First-principles data

A C atom (in C6H5CoO; bonded to H, 2 C and Co; one of 5 alike) of the adsorbed product of the step CoCp(CO)2 → Co(C5H5)(CO)* + CO* on uncovered (111) face of iridium (adsorbed at an areal density of 0.98/nm²) was studied in RPBE ΔSCF on r2SCAN+rVV10 geometries (remark: its lab check passed, but had no case like this; the product may have lower forms), where its EB(C 1s) (EF = 0, calibrated to one experimental line) equals 284.07 eV.
CF4 on NH-terminated θ-TaN(0001), a complete NH layer occupying the next N sites (adsorbed without dissociation, 1.12/nm²) was studied in r2SCAN+rVV10 (remark: an idealized termination), where its Bader net charge on the adsorbed molecule or its fragments equals -0.02 e and its ΔΦ equals -0.03 eV.
Within r2SCAN+rVV10, GaN(0001) after 7.6 HCl per nm² adsorb on a surface having three Ga–OH and one Ga–H2O per four top-layer Ga atoms (cell area 1.05 nm²) (remark: a rebuilt layer, which a real surface needn't reach; the polar slab has an unscreened field; the starting surface has a lower form) is found to have an E_VBM − E_vac for the upper half of the slab of -7.66 eV and a conduction band edge of the slab's upper half on the absolute (vacuum) scale of -4.35 eV.
Within RPBE//rev-vdW-DF2, CH2 adsorbed on Al/Ni-terminated NiAl(110) precovered with 5.3 CH3 per nm² (0.94 nm² cell) (remark: the same calculation in rev-vdW-DF2 missed its lab check on clean surfaces) is found to have a ΔEf [CH4(g)/H2(g) reference] of 1.79 eV and a change in adsorption energy relative to the clean surface (positive = weaker binding) of -0.17 eV.
Within PW6B95-D3(BJ)//ωB97X-D3(BJ), the ligand redistribution SiHCl3(g) + SiH3N(CH3)2(g) → SiCl3N(CH3)2(g) + SiH4(g) (remark: not checked against measurements) is found to have a molar reaction enthalpy ΔrH at T = 298 K of -31.6 kJ mol⁻¹.
Within r2SCAN+rVV10, an unsupported (001) nanosheet comprising 6 cationic layers of m-Hf0.5Zr0.5O2 (P21/c) (alternating Hf and Zr planes, 1 NH3 adsorbed per 27 Å² cell on each surface) (remark: not checked against measurements; sensitive to the arrangement of H) is found to have an effective co-ordination number of cation layer 1, counting inwards from the face whose vacuum level is higher of 6.2, an effective co-ordination number of cation layer 2, counting inwards from the face whose vacuum level is higher of 6.6, an effective co-ordination number of cation layer 3, counting inwards from the face whose vacuum level is higher of 6.7, an effective co-ordination number of cation layer 4, counting inwards from the face whose vacuum level is higher of 6.7, an effective co-ordination number of cation layer 5, counting inwards from the face whose vacuum level is higher of 6.6 and an effective co-ordination number of cation layer 6, counting inwards from the face whose vacuum level is higher of 6.2.
The initial uptake of (cyclopentadienyl)tris(dimethylamido)hafnium after the inhibitor butylamine (100 Pa; a full layer wherever it stays) on clean ruthenium (0001) versus OH-terminated amorphous HfO2 (6.7 OH/nm²) (precursor supplied at 10 Pa) was studied in transition-state theory on rev-vdW-DF2//r2SCAN+rVV10 (no better than guessing on published processes) (remark: this method missed its lab check on sticking probabilities; first steps on ideal surfaces, not a film's selectivity; one patch of a glass that a learned potential made; this approach missed its lab check on selectivity; uptake on Ru(0001) may be too high), where its log10 uptake rate on Ru(0001) minus log10 uptake rate on HfO2 at 150 °C equals -16.8.
The reaction Ti* + Htfac(g) → Ti(tfac)* + H* (on O) (tfac = trifluoroacetylacetonate) at a top Ti atom (originally bonded to 5 O) on bare rutile TiO2(110) (1.15 nm² cell) was studied in RPBE//r2SCAN+rVV10 (remark: not checked against measurements; sensitive to the slab's thickness), where its energy of reaction for ligand uptake equals -0.12 eV.
Within r2SCAN meta-GGA, O trapped at a vacancy of Si in Ni2Si [Pnma] (remark: not checked against measurements) is found to have a log10 of the vacancy concentration per host atom required to trap 50% of the O at 100 °C of -10.4, a log10 of the vacancy concentration per host atom required to trap 50% of the O at 400 °C of -6.0 and a log10 of the vacancy concentration per host atom required to trap 50% of the O at 800 °C of -3.9.
the dissociation of NiI(NH2)⁻ into Ni(NH2)⁻ and I in the gas phase was studied in ωB97M-V//ωB97X-D3(BJ) (remark: not checked against measurements; a ground state's spin is unsure), where its D(0 K) equals 4.43 eV.
polar orthorhombic (Pca21) HfO2 with Al on 6.25% of the cation sites and compensating vacancies on 1.56% of the O sites, with the dopants filling adjacent cation planes in turn, normal to the polar phase's b axis (stress-free, Hf30Al2O63 cell, uniform polarization reversal through the tetragonal structure) was studied in DFT (PBEsol) (remark: not checked against measurements), where its ferroelectric switching barrier equals 32.7 meV per formula unit, its energy difference between the reversed and initial states at fixed dopant positions equals 12.9 meV per formula unit and its Ps along c (ΔP/2) equals 46.4 μC/cm2.
gaseous HfCl3(OPh)⁺ (doublet, cation of: trichloro(phenoxo)hafnium) was studied in ωB97X-D3(BJ), where its q_Hirshfeld(Hf) equals 0.78 e, its Hirshfeld charge on each Cl atom equals -0.11 e, its Hirshfeld charge on the phenoxo ligand equals 0.57 e, its net Hirshfeld spin population at the Hf site equals 0.02, its spin population (Hirshfeld) of each chlorine atom equals 0.01 and its Hirshfeld spin population on the phenoxo ligand equals 0.98.
Within r2SCAN meta-GGA, an O atom (bonded to 4 Zn; 3.39 Å from the defect) at an O vacancy (charge +2; the missing O was bonded to 1 In and 3 Zn; nearest metals Zn at 1.9 Å, In at 2.6 Å, Zn at 2.7 Å, Zn at 2.7 Å and Zn at 3.1 Å) in amorphous indium zinc oxide with an atomic In:Zn ratio of 1:3 (remark: not checked against measurements; a learned potential made the glass; without the cell's charged background, about 0.2 eV higher per unit of positive charge; with the core hole its sign may differ) is found to have a ΔEB(O 1s, initial state) with respect to the pristine-film O average of -0.46 eV and an initial-state O 1s core-level shift (CLS) from the same atom's binding energy in the pristine structure of 0.11 eV.
An O atom (bonded to 4 In at 2.07 to 2.36 Å) in amorphous indium gallium oxide with an atomic In:Ga ratio of 1:1 (defect-free, melt-quenched sample 4) was studied in r2SCAN meta-GGA (remark: such values missed their lab check; a learned potential made the glass), where its NQCC C_Q for ¹⁷O equals -3.30 MHz and its asymmetry ηQ of the quadrupole coupling tensor equals 0.33.
Within transition-state theory on optB88-vdW//r2SCAN+rVV10, the reaction CH3S* + H2 → MeSH + H* at a full inhibitor layer of methanethiol (bound by MeSH + OH* → CH3S* + H2O; 4.5 per nm²) on amorphous Al2O3 with 7.2 OH per nm² (1.11 nm² cell, gas at 10 Pa) (remark: r2SCAN+rVV10 missed its lab check on layers' densities and losses; one patch of a glass that a learned potential made; the slab has a lower form) is found to have an Arrhenius activation energy for reaction from the adsorbed state (250 °C) of 1.58 eV, a base-10 logarithm of the unimolecular rate constant from the adsorbed state in s⁻¹ at 250 °C of -4.8, a log10(k_−1/s⁻¹) for the reverse step at 250 °C of 3.1, an Ea,des of the gaseous product at 250 °C (Arrhenius) of 0.60 eV, a log10 k in s⁻¹ for the product desorption step at 250 °C of 9.9 and a log10 γ (γ = reaction probability per collision) at 250 °C of -17.3.
An O atom (bonded to 1 In and 2 Ga; 3.04 Å from the defect) at interstitial H (charge -1; as a hydroxyl; nearest metals Ga at 2.5 Å, Zn at 2.5 Å, In at 2.7 Å, Zn at 3.0 Å and In at 3.1 Å) in a-InGaZnO4 (low density, 5.24 g/cc) was studied in r2SCAN meta-GGA (remark: such values missed their lab check; a learned potential made the glass; it may ionize in a larger cell; metals trap two of the electrons, and in HSE06 such forms are almost never as stable as charge +1; includes a lasting rearrangement of the glass), where its NQCC C_Q for ¹⁷O equals 5.46 MHz and its asymmetry ηQ of the quadrupole coupling tensor equals 0.42.
the gas-phase dissociation BMe3(OH2)⁺ → BMe3 + H2O⁺ was studied in ωB97M-V//ωB97X-D3(BJ) (remark: not checked against measurements), where its D(0 K) equals 3.87 eV.
an additional molybdenum atom in the amorphous Ta2N matrix (largest-void insertion with ionic relaxation, mean of the per-site values) was studied in PBEsol on r2SCAN geometries (remark: not checked against measurements; a learned potential made the glass), where its solution energy with bulk molybdenum as the reference state equals 0.37 eV.
acetic acid adsorbed on hydroxylated monoclinic HfO2(-111), with 2.3 terminal OH and 2.3 bridging OH per nm² (adsorbed without dissociation, 0.76/nm²) was studied in r2SCAN+rVV10 (remark: at best metastable, as a reacted form is lower in r2SCAN+rVV10), where its shortest adsorbate–surface O–Hf distance equals 2.18 Å, its H-bond distance (shortest), adsorbate O-H donor, H···O acceptor equals 1.37 Å, its largest change in O-H bond length on adsorption equals 0.119 Å, its largest change in C-O bond length on adsorption equals -0.076 Å and its largest change in C-H bond length on adsorption equals 0.007 Å.
Within r2SCAN+rVV10, AlMe2Cl adsorbed on hydroxylated monoclinic ZrO2(001), with 7.5 bridging OH per nm² (adsorbed without dissociation, 0.93/nm²) is found to have a Bader net charge on the adsorbed molecule or its fragments of 0.08 e and an adsorption-induced change in vacuum level, ΔE_vac of 0.31 eV.
the aqueous half-reaction [Cu(C3H4N2)(H2O)5]²⁺ + e⁻ ⇌ [Cu(C3H4N2)(H2O)3]⁺ + 2 H2O (ligand, in any protonation state: pyrazole) was studied in r2SCAN-D4/SMD//B3LYP-D4 with no outer waters and a literature proton hydration energy (remark: the same calculation in ωB97M-V/SMD missed its lab check; the method's mean absolute error on like measurements is 0.26 V), where its standard reduction potential E° versus the standard hydrogen electrode equals 0.46 V.
The nitrogen–vacancy complex (N_S–Vac_S) in molybdenite (MoS2) [P63/mmc] (2H polytype, at the measured lattice, charge +1, atom: S with 3 Mo at 2.37 to 2.42 Å, 3.3 Å from the defect) was studied in r2SCAN ΔSCF (remark: such values missed their lab check, which had only other elements), where its initial-state contribution to the S 2p core-level shift relative to the perfect crystal equals 0.51 eV.
A Zn atom (neighbours O at 1.86, 1.96 and 2.13 Å; H at 1.67 Å; nearest metal Ga at 2.68 Å; 1.67 Å from the defect) at interstitial H (charge 0; as H on metal; nearest metals Zn at 1.7 Å, Zn at 1.7 Å, Zn at 3.3 Å, Ga at 3.4 Å and In at 3.5 Å) in amorphous In-Ga-Zn oxide (In:Ga:Zn = 1:1:4) was studied in LAK on r2SCAN geometries (remark: a learned potential made the glass; the structure isn't a minimum in HSE06; this form is never the stable one in HSE06), where its s-orbital spin population in the atom's PAW sphere equals -0.001 electrons, its on-site p spin magnetisation within the PAW radius equals 0.023 electrons and its local d spin magnetization in the PAW sphere equals 0.044 electrons.
Within RPBE, an interstitial nitrogen atom (N_i) in nickel silicide (NiSi) [Pnma] (remark: not checked against measurements) is found to have a formation energy above that of the most favorable N site, at the Ni-rich extreme where the formation energy of a native defect falls to zero of 0.00 eV, a formation energy above that of the most favorable N site, at the Si-rich extreme where the formation energy of a native defect falls to zero of 1.62 eV and a defect formation energy relative to the lowest-energy N site, with chemical potentials halfway between their extremes of 0.68 eV.